Within DFT-PBEsol, Ni₂SSe (P4₂/mcm, #132) is found to have a computed band gap of 0.0 eV.
Within DFT-HSE06, Co4Pt6Ni2CuAu3 (P1) is found to have a computed band gap of 0.0 eV.
Within DFT (LDA), CsCrSO6 (P312) (spins up-up-down) (remark: doubtful: the gap is so narrow that the bands may be crossed or inverted) is found to have a computed band gap of 0.1 eV.
Ti₆MoWFe₄ (I4/mmm, #139) was studied in DFT-r2SCAN, where its computed band gap equals 0.0 eV.
C₁₀H₁₄O₄Pt (P1̄, #2) was studied in HSE12, where its computed band gap equals 4.0 eV.
Within DFT-PBEsol, BaMg₅Ni₂ (Immm, #71) (same cell size and shape as BaMg₅Au₂) is found to have a computed band gap of 0.0 eV.
Within SCAN0, Mg₂SnSe₄ (Fd3̄m, #227) is found to have a computed band gap of 1.3 eV.
Within DFT-HSE06, GeSn₆C (R3m, #160) is found to have a computed band gap of 0.0 eV.
Within OFR2, LaF₃ (P6₃/m, #176) is found to have a computed band gap of 6.8 eV. In experiments on LaF3 (P-3c1), the band gap is 9.7 eV.
Within GLLB-SC, Co₈P₈Te₅Se₃ (P1, #1) (-3% equibiaxial strain in (001)) is found to have a computed band gap of 0.6 eV.
Ga₆AlN₂As₅ (Cm, #8) was studied in DFT-HSE06, where its computed band gap equals 0.9 eV.
NiAu₆In₂ (C2/m, #12) was studied in OFR2, where its computed band gap equals 0.0 eV.
Ga₄TeSe₃ (Pm, #6) was studied in rev-vdW-DF2, where its computed band gap equals 0.5 eV.
SiSn (P3̄m1, #164) (under uniaxial strain of +2% in the [112̄0] direction) was studied in DFT-PBEsol (remark: doubtful: the gap is so narrow that the bands may be crossed or inverted), where its computed band gap equals 0.0 eV.
CS2 (P42/mnm) (at 2 GPa) was studied in DFT-HSE06, where its computed band gap equals 3.1 eV.
Within ωB97X, TiSnPtS₆ (P3m1, #156) is found to have a computed band gap of 5.2 eV.